First-principles data

CuZr (space group Cm) (+1% biaxial strain in (001), no Poisson relaxation) was studied in r²SCAN, where its mean distance to the nearest neighbour equals 2.650 Å, its shortest distance from Zr to its first shell of neighbours equals 2.672 Å and its longest distance from Zr to its first shell of neighbours equals 3.372 Å. Within PBEsol, α-LiAlO2 (+1.5% biaxial strain in (0001), no Poisson relaxation) is found to have a mean distance to the nearest neighbour of 1.980 Å, a shortest distance from O to its first shell of neighbours of 1.931 Å and a longest distance from O to its first shell of neighbours of 2.126 Å. MoTa2 (space group P-3m1) (cell parameters taken from NbTa2) was studied in PBEsol, where its mean distance to the nearest neighbour equals 2.815 Å and its mean distance from the Mo site to its 8 nearest neighbours equals 2.821 Å. A sheet of TlI (+3% biaxial strain in its plane) was studied in r²SCAN, where its mean distance to the nearest neighbour equals 3.257 Å, its height between the outermost atoms equals 3.363 Å, its shortest distance from Tl to its first shell of neighbours equals 3.257 Å and its longest distance from Tl to its first shell of neighbours equals 3.616 Å. Within PBE+D3(BJ), SbB7N8 (space group Pmm2) (cell parameters taken from AlB7N8) is found to have a mean distance to the nearest neighbour of 1.471 Å and a mean distance from the Sb site to its 3 nearest neighbours of 1.770 Å. Within r²SCAN, a sheet of WTe2 is found to have a mean distance to the nearest neighbour of 2.727 Å, a height between the outermost atoms of 3.585 Å, a lattice constant a of 3.560 Å and a mean distance from the Te site to its 3 nearest neighbours of 2.727 Å. B4NP3 (space group Pmm2) (on the lattice of B4NAs3) was studied in PBE, where its mean distance to the nearest neighbour equals 1.859 Å and its mean distance from the P site to its 4 nearest neighbours equals 2.041 Å. In3GaSe3S (space group P3m1) (+2.4% biaxial strain in the (0001) plane, other dimensions held) was studied in PBE+D3(BJ), where its mean distance to the nearest neighbour equals 2.612 Å, its shortest distance from S to its first shell of neighbours equals 2.569 Å and its longest distance from S to its first shell of neighbours equals 2.569 Å. Within r²SCAN, Ga7SbAs8 (space group Pm) (on the lattice of Ga7AlAs8) is found to have a mean distance to the nearest neighbour of 2.427 Å and a mean distance from the Sb site to its 4 nearest neighbours of 2.741 Å. Within PBEsol, MgZnSi2O6 (space group Cm) (+2% strain along [010], no Poisson relaxation) is found to have a mean distance to the nearest neighbour of 1.713 Å, a shortest distance from Si to its first shell of neighbours of 1.606 Å and a longest distance from Si to its first shell of neighbours of 1.714 Å. InAlPAs (space group R3m) (+2% biaxial strain in (0001), no Poisson relaxation) was studied in PBEsol, where its mean distance to the nearest neighbour equals 2.497 Å, its shortest distance from In to its first shell of neighbours equals 2.571 Å and its longest distance from In to its first shell of neighbours equals 2.597 Å. LaGaAl2Sb4 (space group Cm) (on the lattice of InGaAl2Sb4) was studied in r²SCAN, where its mean distance to the nearest neighbour equals 2.648 Å and its mean distance from the La site to its 4 nearest neighbours equals 3.018 Å. Within r²SCAN, Ba3BPO7 (space group P6_3mc) (+1.5% strain along [0001], no Poisson relaxation) is found to have a mean distance to the nearest neighbour of 1.782 Å, a shortest distance from O to its first shell of neighbours of 1.392 Å and a longest distance from O to its first shell of neighbours of 1.542 Å. A nanosheet of ZnTeMoO6 was studied in r²SCAN, where its mean distance to the nearest neighbour equals 1.851 Å, its height between the outermost atoms equals 7.613 Å, its lattice constant a equals 5.138 Å and its mean distance from the Zn site to its 4 nearest neighbours equals 2.076 Å. Within PBEsol, HfZrSi2O8 (space group I-4) (+2% strain along [001], no Poisson relaxation) is found to have a mean distance to the nearest neighbour of 1.741 Å, a shortest distance from Si to its first shell of neighbours of 1.663 Å and a longest distance from Si to its first shell of neighbours of 1.663 Å. β-GaS (+4.5% biaxial strain in (0001), no Poisson relaxation) was studied in PBE+D3(BJ), where its mean distance to the nearest neighbour equals 2.392 Å, its shortest distance from Ga to its first shell of neighbours equals 2.392 Å and its longest distance from Ga to its first shell of neighbours equals 2.461 Å. Within PBE, NaLaZr2O6 (space group Imm2) ([010]–[001] shear strain: +5.4%) is found to have a mean distance to the nearest neighbour of 2.153 Å, a shortest distance from La to its first shell of neighbours of 2.365 Å and a longest distance from La to its first shell of neighbours of 2.474 Å. ordered W0.75Mo0.25Se2 (space group Pmm2) (+3% strain along [010], no Poisson relaxation) was studied in PBE+D3(BJ), where its mean distance to the nearest neighbour equals 2.536 Å, its shortest distance from W to its first shell of neighbours equals 2.533 Å and its longest distance from W to its first shell of neighbours equals 2.539 Å. Within r²SCAN, HfTiV2O8 (space group Cmm2) (+2% biaxial strain in (010), no Poisson relaxation) is found to have a mean distance to the nearest neighbour of 1.909 Å, a shortest distance from V to its first shell of neighbours of 1.798 Å and a longest distance from V to its first shell of neighbours of 2.108 Å. Within r²SCAN, Ga3B2NP4 (space group R3m) ([0001]–[11-20] shear strain: +4.5%) is found to have a mean distance to the nearest neighbour of 1.995 Å, a shortest distance from Ga to its first shell of neighbours of 2.075 Å and a longest distance from Ga to its first shell of neighbours of 2.327 Å. Within PBEsol, Pt5Rh3 (space group I4/mmm) (+1% biaxial strain in (001), no Poisson relaxation) is found to have a mean distance to the nearest neighbour of 2.747 Å, a shortest distance from Pt to its first shell of neighbours of 2.747 Å and a longest distance from Pt to its first shell of neighbours of 2.763 Å. MoZr2TiSi8 (space group Amm2) (+3.6% shear strain between [100] and [001]) was studied in r²SCAN, where its mean distance to the nearest neighbour equals 2.505 Å, its shortest distance from Si to its first shell of neighbours equals 2.350 Å and its longest distance from Si to its first shell of neighbours equals 3.200 Å. Within r²SCAN, TiTa2C3 (space group P-3m1) (on the lattice of HfTa2C3) is found to have a mean distance to the nearest neighbour of 2.252 Å and a mean distance from the Ti site to its 6 nearest neighbours of 2.255 Å. Ir15Al4 (space group P4/mmm) (on the lattice of Co15Al4) was studied in PBEsol, where its mean distance to the nearest neighbour equals 2.441 Å and its mean distance from the Ir site to its first shell of neighbours equals 2.476 Å.